We ran r²SCAN+rVV10 on RuCpEt(CO)2 adsorbed on amorphous SiO2 with 4.1 F per nm² (coverage 0.69 per nm², intact) (remark: one small patch, and a learned potential made the glass; the surface is metastable, as it has a lower form) and found that its Bader charge on the adsorbate (net, positive for electron loss) is 0.02 e and its vacuum energy level shift on adsorption is -0.17 eV.
We ran RPBE//rev-vdW-DF2 on Al(CH3)3 adsorbed on Mo(110) precovered with 7.1 F per nm² (1.12 nm² cell) (remark: the same calculation in rev-vdW-DF2 missed its lab check on clean surfaces; the layer rearranges into a higher form than its reference, and a lower one may exist; an adsorbed state may be short-lived) and found that its ΔE_ads relative to the clean surface (positive = weaker adsorption) is 0.78 eV.
When NiAsSe (space group P213) (r2SCAN structure) is calculated with r²SCAN + Boltzmann transport with a constant relaxation time (remark: this method missed its lab check on Hall coefficients for a constant mean free path; the mean Hall coefficient's sign depends on the scattering that is assumed), the ordinary Hall coefficient for ωcτ ≪ 1 at 295 K (RH < 0 for electrons) is -2.24 ×10⁻¹⁰ m³/C.
We ran CCSD(T)//PBE0-D3(BJ) on the gas-phase reaction Sn(acnac)2 → Sn(acnac) + acnac (acnac: 4-methylamino-3-penten-2-onato) (remark: not checked against measurements) and found that its bond strength as the dissociation enthalpy at T = 298 K is 328.8 kJ mol⁻¹.
We ran rev-vdW-DF2 on O substituting for one Al atom in the outermost atomic layer of Al-terminated RuAl(100) (O relaxes off the site) (remark: this method missed its lab check on pure metals; metastable, as the impurity lies lower away from the site) and found that its E_sub (O from H2O(g) − H2(g), Al to Al(s)) is 2.17 eV and its segregation energy E_seg with respect to the same type of site at a depth of 5.8 Å (negative if this site is favoured) is -2.57 eV.
When Ti8C5 (space group No. 166) (r2SCAN structure) is calculated with LAK + Boltzmann transport with a constant mean free path (remark: not checked against measurements), the transverse Lorentz-force magnetoresistance Δρ/ρ (mean over three axes, B × MFP = 100 T nm) is 4.7 %, the transverse Lorentz-force magnetoresistance Δρ/ρ (mean over three axes, B × MFP = 1000 T nm) is 100 %, the longitudinal orbital magnetoresistance Δρ/ρ at Bℓ = 100 T nm, averaged over three axes is 2.3 % and the longitudinal orbital magnetoresistance Δρ/ρ at Bℓ = 1000 T nm, averaged over three axes is 41 %.
We ran ωB97M-V/SMD//B3LYP-D4 on the aqueous cleavage of the Si-Cl bond of Si(SiH3)3-Cl (a cluster model of silicon after a halogen's etch) by F⁻ (3 further explicit waters, etchant at 1 mol/L, associative path) (remark: this method missed its lab check; no saddle was found, so a constrained structure stands in for it) and found that its Gibbs free energy of TS2 (Si–Cl bond cleavage) relative to the separated reactants at 25 °C is 22.4 kJ mol⁻¹.
When the gas-phase dissociative ionization e⁻ + IrMeCl2 → IrCl2⁺ + CH3 + 2 e⁻ is calculated with B2GP-PLYP-D3(BJ)//ωB97X-D3(BJ) (remark: not checked against measurements), the thermochemical threshold at 0 K is 12.27 eV.
We ran r²SCAN with half a core hole on an O atom (of a hydroxyl; neighbours Ga at 1.95 Å (which has 5 O), In at 2.14 Å (6 O); H at 0.982 Å; 0.98 Å from the defect) at interstitial H (charge +1; as a hydroxyl; nearest metals Ga at 2.3 Å, Ga at 2.7 Å, In at 2.8 Å, Zn at 2.9 Å and In at 3.0 Å) in a-InGaZnO4 obtained at a quenching rate of 3 K ps⁻¹ (remark: such values missed their lab check; a learned potential made the glass; includes a lasting rearrangement of the glass) and found that its O K-edge absorption onset shift relative to the same atom without the defect is 1.75 eV and its O K-edge absorption centroid shift relative to the same atom without the defect is 1.75 eV.
When the reaction SiFCH3* → CH3* + SiF* on W(110) is calculated with rev-vdW-DF2 (remark: this method missed its lab check), the intrinsic activation energy of the surface step, from the adsorbed reactant is 0.34 eV.
We ran HSE06 + transition-state theory with a kT/h prefactor on normal In-O bond near the interface of a-Al2O3 on a-In3GaZn2O8 (1.7 Å into the amorphous In3GaZn2O8 from interface 1, total charge 0, reaction: among the atoms of In-O + HF, a step that breaks In-O, Zn-O, O-Al and O-H and forms Ga-F, In-O, In-O and O-H) (remark: one path at one site in one model; a more direct path may be much lower; not checked against measurements) and found that its log10 kf (kf in s⁻¹, ZPE-corrected) at 125 °C is 4.7, its log10 kf (kf in s⁻¹, ZPE-corrected) at 400 °C is 8.3, its log10 of the reverse-reaction rate per second with zero-point vibrational energy correction, 125 °C is -6.0 and its log10 of the reverse-reaction rate per second with zero-point vibrational energy correction, 400 °C is 2.0.
When brittle cleavage along a (111) sheet of Ir solutes occupying Cu lattice sites in Cu (copper) (space group No. 225) (4.52 Ir per nm² or 1 per 4 primitive cells of the plane, neutral cell, cut between atomic planes 2.06 Å apart) is calculated with r²SCAN (remark: this method missed its lab check), the segregation energy per Ir atom from the bulk to the relaxed fracture surface (negative for an embrittler) is 0.28 eV and the relaxed (W_sep − W_sep,pure)/W_sep,pure is 6.4 %.
We ran HSE06 ΔSCF on r²SCAN+rVV10 geometries on a C atom (bonded to H, 2 C and Mg; one of 7 alike) of intact adsorbed MgCp2 on silicon (100) surface (2×1) whose dimers each carry one hydrogen atom and one NH2 group, with all the groups on the same side of the row (coverage 0.85 per nm²) (remark: not checked against measurements; partly dissociated, with a bond stretched by over 18%) and found that its C 1s CLS (zero at C attached to H, 2 C and Mg in gas-phase Mg(Cp)2) is -2.36 eV.
We ran ωB97M-V//ωB97X-D3(BJ) on the gas-phase silylation Rh(C2H4)2(acac) + Si2H6 → Rh(C2H4)2(SiH3) + SiH3OC(CH3)(CHC(CH3)(O)) (acac: acetylacetonate) (remark: not checked against measurements) and found that its 298 K reaction enthalpy is 24.5 kJ mol⁻¹, its Gibbs free energy of reaction at 100 °C and 1 bar is 10.7 kJ mol⁻¹, its Gibbs free energy of reaction at 200 °C and 1 bar is 7.0 kJ mol⁻¹, its Gibbs free energy of reaction at 300 °C and 1 bar is 3.3 kJ mol⁻¹ and its Gibbs free energy of reaction at 400 °C and 1 bar is -0.4 kJ mol⁻¹.
We ran ωB97X-D3(BJ) on gaseous Ge(GeH3)Cl3⁻ (doublet, anion of: trichloro(germyl)germane) and found that its r(Ge-Ge) is 2.429 angstrom, its shortest center-to-ligand Ge-Cl distance is 2.224 angstrom, its center-to-ligand d_max(Ge–Cl) is 2.382 angstrom, its smallest Cl-Ge-Cl angle (at the central atom) is 100 degrees, its largest Cl-Ge-Cl angle (at the central atom) is 154 degrees and its smallest Cl-Ge-Ge angle (at the central atom) is 96 degrees.
We ran r²SCAN+rVV10 on Mo interstitial within a freestanding 2H-MoS2 monolayer (remark: the same atoms are lower as another defect; not checked against measurements) and found that its binding energy of the free neutral atom to the sheet (positive if bound) is 1.68 eV.